- Ni$_2$YSi$_2$ (space group #139): r²SCAN + Boltzmann transport (remark: this method missed its lab check) phonon-limited resistivity at 673 K (along a) 46.7 μΩ cm, phonon-limited resistivity at 673 K (along c) 26.3 μΩ cm, phonon-limited resistivity at 673 K (averaged over directions) 37.1 μΩ cm
- H-terminated Si(100)-(2×1) (one H per dimer atom), etch step (*Si)2(*SiH)SiF + HF(g) + H2O(g) → (*Si)2SiF2 + *SiH2 + H2O(g) (HF breaking the Si-Si dimer bond, with H2O as the proton's relay; doped with P; P in place of a subsurface Si, two bonds from the site), 1.18 nm² surface cell: r²SCAN+rVV10 (remark: not checked against measurements; a state is metallic, and so sensitive to the k-mesh) co-adsorption energy of both molecules before reaction (negative if bound) -0.86 eV
- hydroxylated monoclinic HfO$_2$($\bar{1}$11) surface (2.3 terminal OH/nm², 2.3 bridging OH/nm²), F atom (in CHF; bonded to C) of reacted CF2 (split into CHF (with H from the slab, on O) and F (on Hf)), coverage 0.76 × 10¹⁴ cm⁻²: HSE06 ΔSCF on r²SCAN+rVV10 geometries (remark: its lab check passed, but had no case like this; other products may be lower; less sure, as electrons probably drifted into a level that the hole pulls down) core-level F 1s binding energy (from the vacuum level of the adsorbate-free surface, calibrated to one measured line) 693.77 eV
- gas-phase dissociation Zr(MeCp)2(OMe) → Zr(MeCp)2 + OCH3: r²SCAN-D4//ωB97X-D3(BJ) (remark: not checked against measurements) bond dissociation energy at 0 K 4.63 eV
- a-Al$_2$O$_3$ with a surface OH coverage of 7.2 per nm², reaction tBuCOOH → O2CtBu* + H* (by O-H scission; tBuCOOH = pivalic acid), 1.11 nm² supercell: rev-vdW-DF2//r²SCAN+rVV10 (remark: not checked against measurements; one patch of a glass that a learned potential made; the slab has a lower form) reaction energy (from the separated reactants to the adsorbed products, with the surface annealed) -1.47 eV
- gas-phase dissociative ionization e⁻ + GaCl3(NMe3) → GaCl2(NMe3)⁺ + Cl + 2 e⁻: PBE0-D3(BJ)//ωB97X-D3(BJ) (remark: not checked against measurements) thermochemical threshold energy at 0 K 10.81 eV
- a Si vacancy near the interface of HfO2 on Si(001), 8.5 Å into the Si from interface 1, the upper (001) face of Si against HfO2, at a site bonded to 4 Si: HISS (remark: one site in one model; the same calculation in HSE06 missed its lab check) effective correlation energy U (charge +1) 0.70 eV
- gas-phase reaction Si(CH3)3(OCH3) + Si(OH)(CH3)(OSiH3)2 → Si(CH3)(OSiH3)2(OSi(CH3)3) + CH3OH, second reactant: a molecular model of a silanol beside a methyl; surface modeled: a low-k organosilicate: ωB97M-V//ωB97X-D3(BJ) (remark: not checked against measurements) activation enthalpy at 298 K (from separated reactants, singlet path) 89.9 kJ/mol
- gas-phase dissociative ionization e⁻ + AlBr3(OMe2) → AlBr2(OMe2)⁺ + Br + 2 e⁻: r²SCAN-D4//ωB97X-D3(BJ) (remark: not checked against measurements) thermochemical threshold energy at 0 K 10.42 eV
- interstitial O in amorphous InGaZnO4 (cooled at 270 K/ps), at a site where it rests at charge 0 as a peroxide ion, with O bonded to In at 2.18 Å, In at 2.21 Å, and O bonded to In at 2.11 Å: r²SCAN (remark: a learned potential made the glass; not checked against measurements, and a related check on crystals missed; the RPA puts such levels lower in energy; one site in one model) transition level below conduction band (0/-2) 0.76 eV
- tungsten carbide (space group #187), suspended (0001)-oriented film, 4.12 nm in thickness,, 29 atomic layers, symmetric W termination: PBEsol on rescaled r²SCAN geometries density of states at the Fermi level 0.162 states/(eV atom)
- Ga$_2$Au$_3$Rb (space group #62), r²SCAN geometry, b < c < a setting: PBEsol + Boltzmann transport with a constant mean free path (remark: not checked against measurements) transverse orbital magnetoresistance Δρ/ρ (averaged over three axes, with field times mean free path at 100 T nm) 3.6 %, transverse orbital magnetoresistance Δρ/ρ (averaged over three axes, with field times mean free path at 1000 T nm) 80 %, longitudinal orbital magnetoresistance Δρ/ρ (averaged over three axes, with field times mean free path at 100 T nm) 2.1 %, longitudinal orbital magnetoresistance Δρ/ρ (averaged over three axes, with field times mean free path at 1000 T nm) 28 %
- a-In–Ga–Zn–O with cation ratio In:Ga:Zn = 2:1:1, Ga atom (bonded to 4 O; 2.52 Å from the defect) at an O vacancy holding one H (charge +1; as H on metal; the missing O was bonded to 2 Ga and 1 Zn; nearest metals Ga at 1.8 Å, Zn at 1.9 Å, Ga at 2.6 Å, Ga at 2.7 Å and Ga at 3.7 Å): LAK on r²SCAN geometries (remark: such values missed their lab check; a learned potential made the glass) quadrupole coupling C_Q of ⁷¹Ga 33.6 MHz
- InP (F-43m) with O on 6.25% of the P sites (1.2×10²¹ cm⁻³), periodic array of neutral dopants, at the undoped r2SCAN+rVV10 lattice, no spin-orbit coupling: LAK on r²SCAN geometries (remark: not checked against measurements) computed band gap of the undoped host 1.605 eV
- a-In-Ga-O (cation ratio In:Ga = 1:2), O atom (neighbours Ga at 1.87 Å (which has 4 O), Ga at 1.88 Å (3 O), In at 2.24 Å (5 O); 3.18 Å from the defect) at an O vacancy (charge +1; the missing O was bonded to 2 In and 1 Ga; nearest metals Ga at 1.9 Å, In at 2.1 Å, In at 2.4 Å, Ga at 3.0 Å and Ga at 3.4 Å): r²SCAN (remark: not checked against measurements; a learned potential made the glass; this form is never the stable one in HSE06) isotropic ¹⁷O hyperfine coupling -34.4 MHz, principal ¹⁷O hyperfine value (smallest in size) -22.4 MHz, principal ¹⁷O hyperfine value (middle in size) -22.7 MHz, principal ¹⁷O hyperfine value (largest in size) -58.2 MHz
- gaseous WOCl4(OH2), name: aquatetrachlorooxotungsten: PBE0-D3(BJ)//ωB97X-D3(BJ) (remark: not checked against measurements) vertical ionization energy 10.48 eV, adiabatic ionization energy 9.82 eV, vertical electron affinity 3.07 eV, adiabatic electron affinity 3.38 eV, anion vertical detachment energy 3.67 eV